sodium dihydrogen phosphide (P2$_{1}$/m, No. 11); r2SCAN+rVV10; net magnetization 0.00 μ_B/atom